We ran r²SCAN on tetragonal perovskite TcSrO<sub>3</sub> and found that its formation energy from the elements is -2.43 eV/atom.

We ran r²SCAN+rVV10 on CaY2Bi2Te3 (space group P4/nmm) and found that its formation energy from the elements is -1.36 eV/atom.

When Al<sub>6</sub>Be<sub>5</sub>O<sub>14</sub> (space group P1, #1) is calculated with r²SCAN, the formation energy from the elements is -3.02 eV/atom.

When NbTi<sub>2</sub>B<sub>6</sub> (space group R-3m, #166) is calculated with r²SCAN, the formation energy from the elements is -1.01 eV/atom.

We ran r²SCAN+rVV10 on Pd<sub>2</sub>RhTh (space group Cmcm, #63) (non-spin-polarized) and found that its formation energy from the elements is -0.86 eV/atom.

When TiHfSc<sub>2</sub>N<sub>4</sub> (space group R-3m, #166) is calculated with GGA-PBEsol, the formation energy from the elements is -2.02 eV/atom.

We ran r²SCANh on ZnO2 (space group Pa-3) and found that its formation energy from the elements is -0.90 eV/atom. In experiments on ZnO2 (Pa-3), the formation enthalpy is -300 kJ/mol, or -1.04 eV/atom.

We ran r²SCAN on TaSnO<sub>3</sub>N (space group Cm, #8) and found that its formation energy from the elements is -1.97 eV/atom.

We ran r²SCAN on Ba2BiAlTe2Se3 (space group Pnma) and found that its formation energy from the elements is -1.39 eV/atom.

We ran rev-vdW-DF2 on Ge4AsTe4 (space group Cm) and found that its formation energy from the elements is -0.07 eV/atom.

When Sr2TiGeO6 (space group Fm-3m) is calculated with PBE0, the formation energy from the elements is -2.82 eV/atom.

When GaZr2SbO8 (space group Immm) is calculated with r²SCAN, the formation energy from the elements is -2.71 eV/atom.

When CaLa3Te4 (space group Pm-3m) is calculated with r²SCAN+rVV10, the formation energy from the elements is -1.84 eV/atom.

We ran r²SCAN on NbBiO<sub>4</sub> (space group Pnna, #52) and found that its formation energy from the elements is -2.30 eV/atom.

When HfOs2Ir2Ga3 (space group R3m) is calculated with GGA-PBEsol, the formation energy from the elements is -0.38 eV/atom.

We ran r²SCAN on GdLuO3 (space group Ibca) and found that its formation energy from the elements is -3.78 eV/atom.